First-principles data

With PBEsol+D3(BJ), we obtain for the Cs₃F₂Cl(101̄0) surface in P3̄m1, trigonal (7.6-Å-thick slab) (remark: doubtful: it includes the strain energy of another functional's geometry) a specific surface energy of 0.45 J m-2.
With GGA-PBEsol, we obtain for the (100) surface of MnCo5Ga2 in I4/mmm (10.0 Å film) a specific surface energy of 2.04 J m-2.
With LDA, we obtain for the Ti₅Se₄(001) surface in I4/m, tetragonal (3.4-Å-thick slab) (remark: doubtful: it includes the strain energy of another functional's geometry) a specific surface energy of 1.51 J m-2.
With r²SCAN, we obtain for the CdMgSSe(010) surface in Cm, monoclinic (6.3-Å-thick slab) a specific surface energy of 0.49 J m-2.
Calculations on the (110) surface of AgCu in P4/mmm (8.2 Å film) with HSE (remark: doubtful: it includes the strain energy of another functional's geometry) yield a specific surface energy of 1.01 J m-2.
Calculations on the Cu₃NiCo₂(112̄0) surface in P3m1, trigonal (4.9-Å-thick slab) with EAM (force field) yield a specific surface energy of 1.93 J m-2.
With HSE, we obtain for the Cu₂PdPt₈(001) surface in C2/m, monoclinic (11.8-Å-thick slab) (remark: doubtful: it includes the strain energy of another functional's geometry) a specific surface energy of 1.89 J m-2.
With GGA-PBEsol, we obtain for the (100) surface of Sc3Pd2 in P4/mbm (7.3 Å film) a specific surface energy of 1.58 J m-2.
Calculations on the Ga₅Co₂La(010) surface in Immm, orthorhombic (10.2-Å-thick slab) with SevenNet-l3i5 (machine-learned potential) yield a specific surface energy of 1.02 J m-2.
Calculations on the ZnSr₂PAs(100) surface in Cmc2₁, orthorhombic (8.4-Å-thick slab) with HSE (remark: doubtful: it includes the strain energy of another functional's geometry) yield a specific surface energy of 0.90 J m-2.
With HSE, we obtain for the CdAuRbS₂(001) surface in Pcca, orthorhombic (13.9-Å-thick slab) a specific surface energy of 0.52 J m-2.
Calculations on the HfSbTe(100) surface in Immm, orthorhombic (3.8-Å-thick slab) with AM05 (remark: doubtful: it includes the strain energy of another functional's geometry) yield a specific surface energy of 0.92 J m-2.